{"compound": "Ti₅Pd", "space_group": "No. 65", "system": "W(Ti) (site 2 of 3), substitution level 1/20", "method": "DFT (PBEsol)", "substitution energy E_sub [eV]": 0.26}
{"compound": "Sn2Si5", "space_group": "P1", "system": "P substituting for Si (site 7 of 10), 1 in 20", "method": "SCAN", "remark": "doubtful: it includes the strain energy of another functional's geometry", "substitution energy E_sub [eV]": 0.43}
{"compound": "Zn3Ga2Se6", "space_group": "R3", "system": "In substituting for Zn, 1 in 9", "method": "PET-OMAD-S (machine-learned potential)", "substitution energy E_sub [eV]": 0.66}
{"compound": "Ca₄MgIn₃", "space_group": "No. 166", "system": "Sn(In) (14-fold site), substitution level 1/12", "method": "SevenNet-l3i5 (machine-learned potential)", "substitution energy E_sub [eV]": -0.43}
{"compound": "TlGeI₃", "space_group": "No. 62", "system": "Pb(Tl), substitution level 1/8", "method": "optPBE-vdW", "substitution energy E_sub [eV]": 1.50}
{"compound": "KYTe₂", "space_group": "No. 166", "system": "I(Te), substitution level 1/14", "method": "SevenNet-0+D3(BJ) (machine-learned potential)", "substitution energy E_sub [eV]": -0.68}
{"compound": "Zn₂Mo₃O₈", "space_group": "No. 186", "system": "Au(Mo), substitution level 1/6", "method": "DFT (PBEsol)", "remark": "doubtful: the cells may differ in a second way, such as a distortion that only some of them made, so their differences needn't come from the stated change", "substitution energy E_sub [eV]": 6.40}
{"compound": "Pt₅Pd₇", "space_group": "No. 8", "system": "Ag(Pd) (site 4 of 7), substitution level 1/21", "method": "hybrid DFT (HSE06)", "substitution energy E_sub [eV]": 0.08}
{"compound": "cotunnite HfO2", "space_group": "Pnma", "system": "Re substituting for Hf, 1 in 8", "method": "optB86b-vdW", "remark": "doubtful: it includes the strain energy of another functional's geometry", "substitution energy E_sub [eV]": 8.98}
{"compound": "Cs₂Na₃LiAs₂", "space_group": "No. 6", "system": "Pb(Na) (next to 3 As, 1 Li and 2 Na), substitution level 1/12", "method": "hybrid DFT (HSE06)", "substitution energy E_sub [eV]": 0.96}
{"compound": "NiAs-type AlAs", "space_group": "P63/mmc", "system": "Zn substituting for Al, 1 in 18", "method": "MACE-MPA-0 (machine-learned potential)", "substitution energy E_sub [eV]": 0.64}
{"compound": "GaAl₆P₆Sb", "space_group": "No. 8", "system": "Hg(Al) (site 4 of 6), substitution level 1/18", "method": "DFT (r2SCAN)", "substitution energy E_sub [eV]": 1.23}
{"compound": "ordered Zr₀.₇₅Ti₀.₂₅S₂", "system": "As(S) (next to 1 Ti and 2 Zr) in a sheet, substitution level 1/24", "method": "DFT (PBEsol)", "remark": "doubtful", "substitution energy E_sub [eV]": 2.54}
{"compound": "famatinite Cu₃SbS₄", "space_group": "No. 121", "system": "Au(Sb), substitution level 1/4", "method": "DFT (r2SCAN)", "substitution energy E_sub [eV]": 1.08}
{"compound": "CaMnC2O6", "space_group": "R-3", "system": "Ag substituting for Ca, 1 in 4", "method": "WC", "remark": "doubtful: it includes the strain energy of another functional's geometry", "substitution energy E_sub [eV]": 6.88}
{"compound": "β-lutetium pyrosilicate", "system": "S(O) (site 3 of 3), substitution level 1/28", "method": "SevenNet-l3i5+D3(BJ) (machine-learned potential)", "substitution energy E_sub [eV]": 4.05}
{"compound": "zinc silicate-V", "system": "Ge(Si), substitution level 1/4", "method": "BLYP", "remark": "doubtful: it includes the strain energy of another functional's geometry", "substitution energy E_sub [eV]": 3.37}
{"compound": "zinc-blende BP", "space_group": "F-43m", "system": "Cr substituting for B, 1 in 27", "method": "DFT (r2SCAN)", "substitution energy E_sub [eV]": 3.80}
{"compound": "RaFAt", "space_group": "No. 129", "system": "Cl(F), substitution level 1/8", "method": "PET-MAD-S 1.6 (machine-learned potential)", "substitution energy E_sub [eV]": 2.36}
{"compound": "Ni₂GaSi", "space_group": "No. 123", "system": "Zn(Ni), substitution level 1/16", "method": "SOGGA", "remark": "doubtful: it includes the strain energy of another functional's geometry", "substitution energy E_sub [eV]": 2.24}
{"compound": "SrHI (strontium hydride iodide)", "system": "S(I) in a sheet, substitution level 1/8", "method": "DFT-LDA", "remark": "doubtful: it includes the strain energy of another functional's geometry", "substitution energy E_sub [eV]": 2.14}
{"compound": "Y3Sc2Al2N7", "space_group": "C2/m", "system": "O substituting for N (next to 3 Al and 3 Y), 1 in 21", "method": "DFT (r2SCAN)", "remark": "doubtful: it includes the strain energy of another functional's geometry", "substitution energy E_sub [eV]": -2.95}
{"compound": "Ca₂IrInN", "space_group": "No. 123", "system": "O(N), substitution level 1/6", "method": "DFT (r2SCAN)", "substitution energy E_sub [eV]": -1.90}
{"compound": "B3Si", "space_group": "C2/m", "system": "Zn substituting for B (site 4 of 4), 1 in 48", "method": "PET-OMat-S (machine-learned potential)", "substitution energy E_sub [eV]": 3.39}